Calculated properties

| Compound | Symmetry | Case | Method | Remark | Result |
|---|---|---|---|---|---|
| Ca1 F7 P1 | P1̄, no. 2 | CB electrons | HSE06 with spin–orbit coupling | - | Seebeck coefficient α for a doping density of 1e+18/cm³ at 300 K -434 uV/K; Seebeck coefficient α for a doping density of 1e+19/cm³ at 300 K -241 uV/K; Seebeck coefficient α for a doping density of 1e+20/cm³ at 300 K -85 uV/K |
| normal spinel Mg₂TiO₄ | Fd3̄m, no. 227 | CB electrons | r2SCAN with spin–orbit coupling | The electrons are so heavy that they may hop rather than move in bands, which the calculation assumes | Seebeck coefficient α for a doping density of 1e+18/cm³ at 300 K -862 uV/K; Seebeck coefficient α for a doping density of 1e+19/cm³ at 300 K -663 uV/K; Seebeck coefficient α for a doping density of 1e+20/cm³ at 300 K -466 uV/K; Seebeck coefficient α for a doping density of 1e+21/cm³ at 300 K -273 uV/K |
| Ag6 Ca1 F8 | R3̄, no. 148 | hole-type charge carriers | HSE06 with spin–orbit coupling | The holes are so heavy that they may hop rather than move in bands, which the calculation assumes | Seebeck coefficient α for a doping density of 1e+18/cm³ at 300 K 788 uV/K; Seebeck coefficient α for a doping density of 1e+19/cm³ at 300 K 590 uV/K; Seebeck coefficient α for a doping density of 1e+20/cm³ at 300 K 391 uV/K; Seebeck coefficient α for a doping density of 1e+21/cm³ at 300 K 192 uV/K |
| Al1 Mg1 O5 P1 | P2₁/c, no. 14 | hole-type charge carriers | HSE06 with spin–orbit coupling | The holes are so heavy that they may hop rather than move in bands, which the calculation assumes | Seebeck coefficient α for a doping density of 1e+18/cm³ at 300 K 732 uV/K; Seebeck coefficient α for a doping density of 1e+19/cm³ at 300 K 534 uV/K; Seebeck coefficient α for a doping density of 1e+20/cm³ at 300 K 336 uV/K; Seebeck coefficient α for a doping density of 1e+21/cm³ at 300 K 140 uV/K |
| langasite-type La₃Ga₅SnO₁₄ | - | CB electrons | HSE06 with spin–orbit coupling | - | Seebeck coefficient α for a doping density of 1e+18/cm³ at 300 K -378 uV/K; Seebeck coefficient α for a doping density of 1e+19/cm³ at 300 K -190 uV/K; Seebeck coefficient α for a doping density of 1e+20/cm³ at 300 K -58 uV/K |
| Ca1 Mg1 Te2 | R3̄m, no. 166 | CB electrons | r2SCAN with spin–orbit coupling | - | Seebeck coefficient α for a doping density of 1e+18/cm³ at 300 K -506 uV/K; Seebeck coefficient α for a doping density of 1e+19/cm³ at 300 K -310 uV/K; Seebeck coefficient α for a doping density of 1e+20/cm³ at 300 K -137 uV/K; Seebeck coefficient α for a doping density of 1e+21/cm³ at 300 K -51 uV/K |
| ferroelectric orthorhombic ZrO₂ | - | CB electrons | r2SCAN with spin–orbit coupling | - | Seebeck coefficient α for a doping density of 1e+18/cm³ at 300 K -746 uV/K; Seebeck coefficient α for a doping density of 1e+19/cm³ at 300 K -548 uV/K; Seebeck coefficient α for a doping density of 1e+20/cm³ at 300 K -351 uV/K; Seebeck coefficient α for a doping density of 1e+21/cm³ at 300 K -165 uV/K |
| Bi2 Te3 | Fmm2, no. 42 | hole-type charge carriers | r2SCAN with spin–orbit coupling | The undoped crystal's own electrons and holes change the coefficient by 10 μV/K or more up to 10¹⁹ per cm³ at 300 K, up to 10²⁰ at 600 K and up to 10²⁰ at 900 K, and the second set's often at heavier doping and lower temperature too. Those values, of which some even have their sign reversed, hang on the gap, and on giving electrons and holes the same relaxation time. r2SCAN usually makes a gap too narrow. HSE06 gives these bands a gap of 0.18 eV | Seebeck coefficient α for a doping density of 1e+18/cm³ at 300 K 40 uV/K; Seebeck coefficient α for a doping density of 1e+19/cm³ at 300 K 330 uV/K; Seebeck coefficient α for a doping density of 1e+20/cm³ at 300 K 178 uV/K; Seebeck coefficient α for a doping density of 1e+21/cm³ at 300 K 47 uV/K |
| Ag1 Ge1 O5 Sb1 | C2/c, no. 15 | CB electrons | r2SCAN with spin–orbit coupling | The undoped crystal's own electrons and holes change the coefficient by 10 μV/K or more up to 10¹⁸ per cm³ at 900 K, and the second set's often at heavier doping and lower temperature too. Those values hang on the gap, and on giving electrons and holes the same relaxation time. r2SCAN usually makes a gap too narrow. HSE06 gives these bands a gap of 2.05 eV | Seebeck coefficient α for a doping density of 1e+18/cm³ at 300 K -346 uV/K; Seebeck coefficient α for a doping density of 1e+19/cm³ at 300 K -162 uV/K; Seebeck coefficient α for a doping density of 1e+20/cm³ at 300 K -45 uV/K |
| MgNb2O6 | Pbcn | holes | r2SCAN with spin–orbit coupling | - | Seebeck coefficient α for a doping density of 1e+18/cm³ at 300 K 724 uV/K; Seebeck coefficient α for a doping density of 1e+19/cm³ at 300 K 526 uV/K; Seebeck coefficient α for a doping density of 1e+20/cm³ at 300 K 334 uV/K; Seebeck coefficient α for a doping density of 1e+21/cm³ at 300 K 167 uV/K |
| Ba2 Nb1 O6 Tb1 | I4/m, no. 87 | hole-type charge carriers | HSE06 | - | Seebeck coefficient α for a doping density of 1e+18/cm³ at 300 K 776 uV/K; Seebeck coefficient α for a doping density of 1e+19/cm³ at 300 K 578 uV/K; Seebeck coefficient α for a doping density of 1e+20/cm³ at 300 K 380 uV/K; Seebeck coefficient α for a doping density of 1e+21/cm³ at 300 K 184 uV/K |
| P2 Se6 Zr1 | R3, no. 146 | CB electrons | HSE06 with spin–orbit coupling | - | Seebeck coefficient α for a doping density of 1e+18/cm³ at 300 K -648 uV/K; Seebeck coefficient α for a doping density of 1e+19/cm³ at 300 K -450 uV/K; Seebeck coefficient α for a doping density of 1e+20/cm³ at 300 K -259 uV/K; Seebeck coefficient α for a doping density of 1e+21/cm³ at 300 K -96 uV/K |